Simulation summary

Ru(0001) with adsorbed AlO was studied in RPBE//rev-vdW-DF2 (remark: the same calculation in rev-vdW-DF2 missed its lab check), where its formation energy relative to Al(s), H$_{2}$O(g) and H$_{2}$(g) equals -0.56 eV.
Within optB88-vdW//rev-vdW-DF2, SiH$_{3}$ adsorbed on Br-precovered Mo(110) with 6.2 Br atoms per nm² (lateral cell area: 1.12 nm²) (remark: the same calculation in rev-vdW-DF2 missed its lab check on clean surfaces; an adsorbed state may be short-lived) is found to have an energy of formation from SiH$_{4}$(g) and H$_{2}$(g) of -1.28 eV and a change in adsorption energy relative to the clean surface (positive = weaker binding) of 0.67 eV.